First-principles data

r2SCAN+rVV10 run on Ag2PRbSe4 (I222) finished: mean electron effective mass = 0.68 electron masses
r2SCAN+rVV10 run on As2La3Te (P-3m1) finished: interband ε2 (3 eV) = 8.0, interband ε2 (5 eV) = 8.3
r2SCAN+rVV10 run on Br6GaHgPa (P-31c) finished: electrons per atom (filled shells, Pa 5f) = 1.6, band centre from the valence band top (filled shells, Pa 5f) = -2.32 eV, electrons per atom (filled shells, Br 4p) = 5.2, band centre from the valence band top (filled shells, Br 4p) = -2.98 eV
DFT-r2SCAN run on La6AgIn2 (P-62m) finished: electrons per atom (filled shells, In 5s) = 1.2, band centre from the Fermi level (filled shells, In 5s) = -5.16 eV, electrons per atom (filled shells, In 5p) = 2.1, band centre from the Fermi level (filled shells, In 5p) = -1.21 eV
DFT-r2SCAN run on Ba2CuF6 (Cmce) finished: site moments (Cu) = 0.76 μB
DFT-r2SCAN run on La2Pd3ZnSi4 (P-4m2) finished: interband ε2 (0.5 eV) = 51, interband ε2 (0.75 eV) = 31, interband ε2 (1 eV) = 26, interband ε2 (1.25 eV) = 18, interband ε2 (1.5 eV) = 15, interband ε2 (2 eV) = 16
r2SCAN+rVV10 run on C8H40N4O16P4 (P21/c) finished: elastic constant (C44) = 12.3 GPa, elastic constant (C55) = 9.9 GPa, elastic constant (C66) = 10.7 GPa, elastic constant (C15) = -3.5 GPa, elastic constant (C25) = -1.6 GPa, elastic constant (C35) = -1.4 GPa
r2SCAN shifted to the HSE06 gap run on GeO6Te2 (P21/c) finished: onset of direct absorption at 1 per μm = 5.45 eV, calculated onset above band gap = 0.07 eV, onset of direct absorption at 10 per μm = 5.54 eV, direct absorption at 589 nm = 0.00 per μm, efficiency of an ideal solar cell 0.5 μm thick by direct absorption = 0.0 %
DFT-r2SCAN run on GaPd3Sr4 (Pmm2) finished: bulk modulus = 37 GPa
DFT-r2SCAN run on In2Pt2RhSnY3 (Amm2) finished: mean interband ε2 from 800 to 2500 nm = 22
DFT-r2SCAN run on FeNiRh4 (Pmmm) finished: resistivity times mean free path along worst axis = 16.3 ×10⁻¹⁶ Ω m², spin polarisation of current = -2 %
r2SCAN+rVV10 run on CaRhSr2 (Cmcm) finished: mean Bader charge (Sr) = 1.02 e, mean Bader charge (Ca) = 0.69 e, mean Bader charge (Rh) = -2.72 e
DFT-r2SCAN run on Cu2In2S3Te (C2) finished: formation energy = -0.54 eV per atom
DFT-r2SCAN run on TiW2Mn (F-43m) finished: electrons per atom (filled shells, Ti 3d) = 2.9, band centre from the Fermi level (filled shells, Ti 3d) = -1.97 eV, electrons per atom (filled shells, W 5d) = 5.1, band centre from the Fermi level (filled shells, W 5d) = -2.51 eV, electrons per atom (filled shells, Mn 3d) = 5.7, band centre from the Fermi level (filled shells, Mn 3d) = -2.29 eV
DFT-r2SCAN run on Ca3Cu2Zn4 (C2/m) finished: bulk modulus = 51 GPa
DFT-r2SCAN run on Pd6VZr (P4/mmm) finished: reflectance (450 nm) = 66 %, reflectance (550 nm) = 63 %, reflectance (633 nm) = 60 %, reflectance (650 nm) = 60 %
r2SCAN+rVV10 run on AlPSe (C2/m) finished: hole mass (at 7° from the normal to the ab plane) = 0.69 m_e, hole mass (along b) = 0.75 m_e, hole mass (at 7° from a) = 2.9 m_e
r2SCAN+U+rVV10 run on BiBr6MnTl (P-31c) finished: mean electron effective mass = 1.00 electron masses
DFT-r2SCAN run on Ca2Ni4Ga3Sn (P-4m2) finished: states at Fermi level with spin-orbit coupling = 0.54 per eV per atom
r2SCAN+U+rVV10 run on Br6CoTl3 (Cmc21) finished: plasma frequency = 0.83 eV, rms Fermi velocity = 1.18 ×10⁵ m/s, resistivity times mean free path = 94.4 ×10⁻¹⁶ Ω m², lowest plasma frequency = 0.70 eV, highest plasma frequency = 0.89 eV, resistivity times mean free path along best axis = 81.7 ×10⁻¹⁶ Ω m²
r2SCAN with spin–orbit coupling run on BaMg2O7Ti2 (Imm2) finished: r2SCAN gap with the coupling = 2.69 eV
DFT-r2SCAN run on Sr3Pd2Ag4 (C2/m) finished: width of hyperbolic range = 0.00 eV, mean interband ε2 from 800 to 2500 nm = 9.3
DFT-HSE06 run on C28H26FeN4O18 (P-1) finished: calculated band gap = 0.00 eV
DFT-r2SCAN run on Pd5PtZn4 (P4/mmm) finished: interband ε2 (3 eV) = 10, interband ε2 (5 eV) = 6.0
r2SCAN+rVV10 run on (C8H14N2)Br2 (P-1) finished: calculated band gap = 3.89 eV
DFT-r2SCAN run on Al2Au3Cu2 (C2/m) finished: electrons per atom (filled shells, Cu 3d) = 9.8, band centre from the Fermi level (filled shells, Cu 3d) = -3.35 eV, electrons per atom (filled shells, Au 5d) = 9.7, band centre from the Fermi level (filled shells, Au 5d) = -5.25 eV, electrons per atom (filled shells, Al 3p) = 2.6, band centre from the Fermi level (filled shells, Al 3p) = -4.48 eV
DFT-r2SCAN run on MnMo4Ta5 (P4/mmm) finished: elastic constant (C11) = 414 GPa, elastic constant (C12) = 158 GPa, elastic constant (C13) = 157 GPa, elastic constant (C33) = 411 GPa, elastic constant (C44) = 68.6 GPa, elastic constant (C66) = 72.9 GPa
DFT-r2SCAN run on CuGeSi2Sr2 (Fmmm) finished: quadrupole coupling size (Ge) = 29.0 MHz, highest NQR line (Ge) = 4.82 MHz, field gradient Vzz (Si) = 2.23 ×10²¹ V/m², field gradient's asymmetry (Si) = 0.79
DFT-r2SCAN run on CaPtSr (Pnma) finished: states at Fermi level with spin-orbit coupling = 0.28 per eV per atom
DFT-r2SCAN run on F6PtRh (P-1) finished: mean electron effective mass = 5.70 electron masses
r2SCAN+U+rVV10 run on Cl12Tl5V2 (P-1) finished: volume = 29.8 Å³ per atom
DFT-r2SCAN run on Zn7Zr2 (R-3m) finished: nearest neighbours (Zn–Zn) = 2.51 Å, nearest neighbours (Zr–Zn) = 2.96 Å